DFT results

| crystal | symmetry | theory | result |
|---|---|---|---|
| Pd7Cu4In | P-1 | DFT (r2SCAN) | mean atoms-in-molecules (AIM) charge on Pd -0.25 e; mean atoms-in-molecules (AIM) charge on Cu 0.23 e; mean atoms-in-molecules (AIM) charge on In 0.82 e |
| Ba3LaFe2O9 | P-3m1 | r2SCAN+U | mean atoms-in-molecules (AIM) charge on Ba 1.58 e; mean atoms-in-molecules (AIM) charge on La 2.06 e; mean atoms-in-molecules (AIM) charge on Fe 1.95 e; mean atoms-in-molecules (AIM) charge on O -1.19 e |
| Y6GaP2S3 | C2/m | DFT (r2SCAN) | mean atoms-in-molecules (AIM) charge on Y 1.78 e; mean atoms-in-molecules (AIM) charge on Ga -1.96 e; mean atoms-in-molecules (AIM) charge on P -1.99 e; mean atoms-in-molecules (AIM) charge on S -1.57 e |
| Li3CdGa | P21/m | DFT (r2SCAN) | mean atoms-in-molecules (AIM) charge on Li 0.85 e; mean atoms-in-molecules (AIM) charge on Cd -1.22 e; mean atoms-in-molecules (AIM) charge on Ga -1.32 e |
| CsBaInCl6 | P-31c | r2SCAN+rVV10 | mean atoms-in-molecules (AIM) charge on Cs 0.89 e; mean atoms-in-molecules (AIM) charge on Ba 1.63 e; mean atoms-in-molecules (AIM) charge on In 1.76 e; mean atoms-in-molecules (AIM) charge on Cl -0.71 e |
| Ag2GaS3 | Cc | DFT (r2SCAN) | mean atoms-in-molecules (AIM) charge on Ag 0.49 e; mean atoms-in-molecules (AIM) charge on Ga 1.31 e; mean atoms-in-molecules (AIM) charge on S -0.76 e |
| Tl3As2Br9 | Cm | r2SCAN+rVV10 | mean atoms-in-molecules (AIM) charge on Tl 0.76 e; mean atoms-in-molecules (AIM) charge on As 1.04 e; mean atoms-in-molecules (AIM) charge on Br -0.48 e |
| Y2NbNi9 | P4/mmm | DFT (r2SCAN) | mean atoms-in-molecules (AIM) charge on Y 1.50 e; mean atoms-in-molecules (AIM) charge on Nb 1.25 e; mean atoms-in-molecules (AIM) charge on Ni -0.47 e |